Computed values

Ga4AlAs5 (I-4); r2SCAN+D4 (remark: doubtful); average electronic part of the relative permittivity 10.74; n_avg (long-wavelength limit, mean over directions) 3.277
B2AsP (P-4m2), 2 + 2 superlattice; r2SCAN (remark: doubtful); average electronic part of the relative permittivity 9.036; n_avg (long-wavelength limit, mean over directions) 3.006
Be3Zn3S5Se (P3m1), biaxially strained by +1% in the (0001) plane; r2SCAN+D3(BJ); average electronic part of the relative permittivity 5.298; n_avg (long-wavelength limit, mean over directions) 2.302; linear birefringence (e-ray index minus o-ray index) 0.017
CsNaCdSe2 (I-4m2); PBEsol (remark: doubtful); average electronic part of the relative permittivity 5.454; direction-averaged lattice contribution to the thermal conductivity at 300 K 0.861 W/(m·K); lattice thermal conductivity perpendicular to the c axis at 300 K 1.044 W/(m·K); phonon thermal conductivity along the c-axis at 300 K 0.493 W/(m·K); average κL at 300 K (isotopically pure) 0.865 W/(m·K); n_avg (long-wavelength limit, mean over directions) 2.335
Fr2LuAgI2Br4 (I4/mmm); r2SCAN; average electronic part of the relative permittivity 3.609; n_avg (long-wavelength limit, mean over directions) 1.900; linear birefringence (e-ray index minus o-ray index) 0.085
RbNa2H3 (Immm); r2SCAN; average electronic part of the relative permittivity 2.761; n_avg (long-wavelength limit, mean over directions) 1.662
Zr3GeO8 (Pmmm); PBEsol+U; average electronic part of the relative permittivity 5.192; n_avg (long-wavelength limit, mean over directions) 2.279
Li3SbSe4 (I-42m), lattice parameters set to Li3SbS4 values; PBEsol; average electronic part of the relative permittivity 6.752; n_avg (long-wavelength limit, mean over directions) 2.598
MgCu2SiS2Te2 (C2); r2SCAN+D3(BJ); average electronic part of the relative permittivity 7.689; n_avg (long-wavelength limit, mean over directions) 2.773
Mg2CdZnTe4 (P-4m2), +3% biaxial strain in the (110) plane; PBEsol (remark: doubtful); average electronic part of the relative permittivity 7.258; n_avg (long-wavelength limit, mean over directions) 2.694
ScCd3AlO6 (R3m); GAM (remark: doubtful); average electronic part of the relative permittivity 4.621; n_avg (long-wavelength limit, mean over directions) 2.150
AgBSeS (Cc); r2SCAN; average electronic part of the relative permittivity 5.886; n_avg (long-wavelength limit, mean over directions) 2.426
LiIrS2 (P6_3/mmc); PBEsol (remark: doubtful); average electronic part of the relative permittivity 11.31; n_avg (long-wavelength limit, mean over directions) 3.362
K2H6GeO6 (R-3); LDA; average electronic part of the relative permittivity 2.721; n_avg (long-wavelength limit, mean over directions) 1.650; linear birefringence (e-ray index minus o-ray index) 0.030
Na3AlP2 (Ibam); r2SCAN+D3(BJ)-ATM; average electronic part of the relative permittivity 5.686; n_avg (long-wavelength limit, mean over directions) 2.385
BeZnSe2 (I-42d); r2SCAN+D4; average electronic part of the relative permittivity 6.002; n_avg (long-wavelength limit, mean over directions) 2.450; linear birefringence (e-ray index minus o-ray index) -0.032
K2LaTlI6 (R3); r2SCAN+D3(BJ)-ATM; average electronic part of the relative permittivity 3.412; n_avg (long-wavelength limit, mean over directions) 1.847; linear birefringence (e-ray index minus o-ray index) 0.005
BaSrBiInS5 (Cmc2_1); r2SCAN; average electronic part of the relative permittivity 6.221; n_avg (long-wavelength limit, mean over directions) 2.494
Zn2GeSiAs4 (I-4); PBEsol (remark: doubtful); average electronic part of the relative permittivity 14.75; direction-averaged lattice contribution to the thermal conductivity at 300 K 16.88 W/(m·K); lattice thermal conductivity perpendicular to the c axis at 300 K 17.14 W/(m·K); phonon thermal conductivity along the c-axis at 300 K 16.36 W/(m·K); average κL at 300 K (isotopically pure) 17.40 W/(m·K); n_avg (long-wavelength limit, mean over directions) 3.841
Mg2Cd2HgTe5 (Imm2), biaxially strained by -0.8% in the (100) plane; PBEsol (remark: doubtful); average electronic part of the relative permittivity 8.098; n_avg (long-wavelength limit, mean over directions) 2.846
InB4PSb2As2 (P1); PBEsol (remark: doubtful); average electronic part of the relative permittivity 14.17; n_avg (long-wavelength limit, mean over directions) 3.764
Ga7P5As2 (R3m); PBEsol (remark: doubtful); average electronic part of the relative permittivity 11.41; direction-averaged lattice contribution to the thermal conductivity at 300 K 34.25 W/(m·K); lattice thermal conductivity perpendicular to the c axis at 300 K 38.73 W/(m·K); phonon thermal conductivity along the c-axis at 300 K 25.29 W/(m·K); average κL at 300 K (isotopically pure) 35.62 W/(m·K); n_avg (long-wavelength limit, mean over directions) 3.378
GaAlSb2 (I-42d); PBEsol (remark: doubtful); average electronic part of the relative permittivity 15.29; n_avg (long-wavelength limit, mean over directions) 3.910
LaY3O4F4 (I4mm); r2SCAN; average electronic part of the relative permittivity 3.264; n_avg (long-wavelength limit, mean over directions) 1.807; linear birefringence (e-ray index minus o-ray index) -0.120